DFT results

PdPtAl in P63/mmc | r²SCAN | interband imaginary permittivity ε″ at 3 eV: 8.3 | interband imaginary permittivity ε″ at 5 eV: 6.7
Au3InBi in P21/m, monoclinic | r²SCAN | interband imaginary permittivity ε″ at 0.5 eV: 108 | interband imaginary permittivity ε″ at 0.75 eV: 74 | interband imaginary permittivity ε″ at 1 eV: 54 | interband imaginary permittivity ε″ at 1.25 eV: 41 | interband imaginary permittivity ε″ at 1.5 eV: 33 | interband imaginary permittivity ε″ at 2 eV: 23
LaCu2In2 in C2/m, monoclinic | r²SCAN | interband imaginary permittivity ε″ at 3 eV: 12 | interband imaginary permittivity ε″ at 5 eV: 7.4
BaRh2Si2 in I4/mmm, tetragonal | r²SCAN | interband imaginary permittivity ε″ at 0.5 eV: 25 | interband imaginary permittivity ε″ at 0.75 eV: 26 | interband imaginary permittivity ε″ at 1 eV: 19 | interband imaginary permittivity ε″ at 1.25 eV: 19 | interband imaginary permittivity ε″ at 1.5 eV: 22 | interband imaginary permittivity ε″ at 2 eV: 12
Y2VRu3 in Cmmm | r²SCAN | interband imaginary permittivity ε″ at 3 eV: 20 | interband imaginary permittivity ε″ at 5 eV: 8.6
PdCu6Sn in P-6m2, hexagonal | r²SCAN | interband imaginary permittivity ε″ at 0.5 eV: 96 | interband imaginary permittivity ε″ at 0.75 eV: 45 | interband imaginary permittivity ε″ at 1 eV: 47 | interband imaginary permittivity ε″ at 1.25 eV: 43 | interband imaginary permittivity ε″ at 1.5 eV: 32 | interband imaginary permittivity ε″ at 2 eV: 16
Ti2PdCu3Al2 in P-4m2 | r²SCAN | interband imaginary permittivity ε″ at 0.5 eV: 43 | interband imaginary permittivity ε″ at 0.75 eV: 32 | interband imaginary permittivity ε″ at 1 eV: 30 | interband imaginary permittivity ε″ at 1.25 eV: 28 | interband imaginary permittivity ε″ at 1.5 eV: 20 | interband imaginary permittivity ε″ at 2 eV: 13
Mg2Ga in Cmcm, orthorhombic | r²SCAN | interband imaginary permittivity ε″ at 0.5 eV: 71 | interband imaginary permittivity ε″ at 0.75 eV: 62 | interband imaginary permittivity ε″ at 1 eV: 61 | interband imaginary permittivity ε″ at 1.25 eV: 84 | interband imaginary permittivity ε″ at 1.5 eV: 56 | interband imaginary permittivity ε″ at 2 eV: 29